Calculated properties

| compound | space group | case | functional | remark | result |
|---|---|---|---|---|---|
| Bi2Ge3O9 | P63/m | silver at the bismuth position, 1 of 4 replaced | GGA-PBEsol | - | energy of substitution 5.6 eV |
| CClGd2 | R-3m | - | r²SCAN | - | calculated E_g 0.0 eV |
| GaPdY2(110) | Fm-3m | 5.0 Å thick | HSE | doubtful: it includes the strain energy of another functional's geometry | surface energy per unit area 1.1 J m-2 |
| Ca4Rh2Zn3(001) | C2/m | 13.1 Å thick | r²SCAN | doubtful | average DOS within approximately ±0.2 eV of the Fermi level 0.593 states/eV per atom |
| BiSe6Sn5(010) | C2/m | 6.2 Å thick | PET-OMat-S (machine-learned potential) | doubtful | surface energy per unit area 0.4 J m-2 |
| Zr3TaTe8 | R-3m | - | HSE06+D3(BJ) | - | average DOS within approximately ±0.4 eV of the Fermi level 0.335 states/eV per atom |
| Pt7V(100) | I4/mmm | 7.8 Å thick | DFT-LDA | - | magnetic moment 0.0 μB per atom |
| CrS2 (chromium disulfide) | R3m | 2D sheet, 3 layers thick | r2SCAN+D3(BJ) | - | nearest-neighbor distance averaged over all atoms 2.275 Å; thickness excluding van der Waals radii 15.06 Å; mean layer spacing 6.074 Å |
| AlCoMnTa | F-43m | - | MACE-MPA-0 (machine-learned potential) | - | isotropic shear modulus μ (Hill approximation) 100.1 GPa; Young's modulus E in the Hill approximation 260.1 GPa; c11 316.5 GPa; c12 166.2 GPa; c44 121.3 GPa; Poisson's ratio from the Hill-averaged bulk and shear moduli 0.299 |
| LaPt2SiZn(100) | P4/nmm | 4.2 Å thick | GGA-PBEsol | - | surface energy per unit area 1.2 J m-2 |
| Zr3Ti5N8 | R-3m | O substituting for N (site 1 of 4), 12.5% O | GGA-PBEsol | - | average DOS within approximately ±0.4 eV of the Fermi level 0.402 states/eV per atom |
| SrPbSi | Pnma | - | r²SCAN | - | average DOS within approximately ±0.4 eV of the Fermi level 0.490 states/eV per atom |
| Au3Sb2(11-20) | R-3m | 4.0 Å thick | vdW-DF3-opt1 | doubtful: it includes the strain energy of another functional's geometry | surface energy per unit area 0.9 J m-2 |
| Ca3FeN3(001) | Cmcm | 9.9 Å thick | MS1 | - | conduction band minimum below the vacuum level 2.7 eV |
| AuCu2Sn3(11-20) | R-3 | 3.6 Å thick | PET-OMat-S (machine-learned potential) | - | surface energy per unit area 0.6 J m-2 |
| MoTe6V2 | C2/m | - | optB88-vdW | - | average DOS within approximately ±0.2 eV of the Fermi level 0.416 states/eV per atom |